Calculated properties

Formula	Case	Functional	Remark	Result
2H-MoSe2 (space group P63/mmc) with As replacing 2.08% of the Se atoms (6.7×10²⁰ cm⁻³)	layered bulk, neutral dopants in a periodic supercell, undoped r2SCAN+rVV10 lattice parameters, without SOC	r2SCAN on r2SCAN+rVV10 geometries	not checked against measurements	depth of EF below the valence-band edge for rigid undoped-host bands with the same hole count 0.287 eV; electronic density of states at EF from the undoped band structure, held rigid with the same number of valence band holes 3.8e+21 per eV per cm³
SiGe (F-43m) with Ga on 6.25% of the Ge sites (1.5×10²¹ cm⁻³)	ordered alloy, periodic array of neutral dopants, at the undoped r2SCAN lattice, no spin-orbit coupling	HSE06 on r2SCAN geometries	not checked against measurements	depth of the Fermi level below the VBM (pristine host, same hole density, compensating jellium) 0.450 eV
InP (F-43m) with Si on 1.56% of the P sites (3.1×10²⁰ cm⁻³)	periodic array of neutral dopants, at the undoped r2SCAN+rVV10 lattice, no spin-orbit coupling	LAK on r2SCAN geometries	not checked against measurements	Fermi level position below the valence band maximum 0.093 eV; depth of the Fermi level below the CBM 1.616 eV
zinc-blende SiC (3C, F-43m) with 3.7% Ga substitution on the Si sublattice (1.8×10²¹ dopants/cm³)	neutral dopants in a periodic supercell, undoped r2SCAN lattice parameters, without SOC	TASK on r2SCAN geometries	not checked against measurements	depth of EF below the valence-band edge for rigid undoped-host bands with the same hole count 0.187 eV; electronic density of states at EF from the undoped band structure, held rigid with the same number of valence band holes 1.3e+22 per eV per cm³
zinc-blende SiC (3C, F-43m) containing 7.6×10²⁰ Al atoms/cm³ in place of 1.56% of the Si atoms	neutral dopants in a periodic supercell, undoped r2SCAN lattice parameters, without SOC	LAK on r2SCAN geometries	not checked against measurements	depth of the Fermi level below the VBM (pristine host, same hole density, compensating jellium) 0.099 eV
2H-MoSe2 (space group P63/mmc) with Nb replacing 4.17% of the Mo atoms (6.7×10²⁰ cm⁻³)	layered bulk, neutral dopants in a periodic supercell, undoped r2SCAN+rVV10 lattice parameters, without SOC	LAK on r2SCAN+rVV10 geometries	not checked against measurements	depth of EF below the valence-band edge for rigid undoped-host bands with the same hole count 0.292 eV; electronic density of states at EF from the undoped band structure, held rigid with the same number of valence band holes 3.9e+21 per eV per cm³
Al-doped Si3Ge (P-4m2, 3.12% of Ge sites substituted, 3.8×10²⁰ cm⁻³)	ordered alloy, neutral dopants in a periodic supercell, undoped r2SCAN lattice parameters, without SOC	HSE06 on r2SCAN geometries	not checked against measurements	Fermi level position below the valence band maximum 0.179 eV; depth of the Fermi level below the CBM 1.030 eV
In-substituted SiGe (F-43m, 1.56% In occupancy on the Si site, 3.7×10²⁰ cm⁻³)	ordered alloy, neutral dopants in a periodic supercell, undoped r2SCAN lattice parameters, without SOC	LAK on r2SCAN geometries	not checked against measurements	depth of EF below the valence-band edge for rigid undoped-host bands with the same hole count 0.187 eV; electronic density of states at EF from the undoped band structure, held rigid with the same number of valence band holes 3.1e+21 per eV per cm³
Ge (Fd-3m) with In on 0.781% of the Ge sites (3.4×10²⁰ cm⁻³)	periodic array of neutral dopants, at the undoped r2SCAN lattice, no spin-orbit coupling, conduction band edge taken at L	LAK on r2SCAN geometries	not checked against measurements	Fermi level position below the valence band maximum 0.201 eV; depth of the Fermi level below the CBM 0.893 eV
2H-MoS2 (space group P63/mmc) with Nb replacing 4.17% of the Mo atoms (7.7×10²⁰ cm⁻³)	layered bulk, neutral dopants in a periodic supercell, undoped r2SCAN+rVV10 lattice parameters, without SOC	r2SCAN on r2SCAN+rVV10 geometries	not checked against measurements	Fermi level position below the valence band maximum 0.358 eV; depth of the Fermi level below the CBM 1.346 eV
SiGe (F-43m) with B on 6.25% of the Si sites (1.5×10²¹ cm⁻³)	ordered alloy, periodic array of neutral dopants, at the undoped r2SCAN lattice, no spin-orbit coupling	LAK on r2SCAN geometries	not checked against measurements	depth of EF below the valence-band edge for rigid undoped-host bands with the same hole count 0.442 eV; electronic density of states at EF from the undoped band structure, held rigid with the same number of valence band holes 5.6e+21 per eV per cm³
SiGe (F-43m) with Tl on 6.25% of the Si sites (1.5×10²¹ cm⁻³)	ordered alloy, periodic array of neutral dopants, at the undoped r2SCAN lattice, no spin-orbit coupling	HSE06 on r2SCAN geometries	not checked against measurements	depth of the Fermi level below the VBM (pristine host, same hole density, compensating jellium) 0.450 eV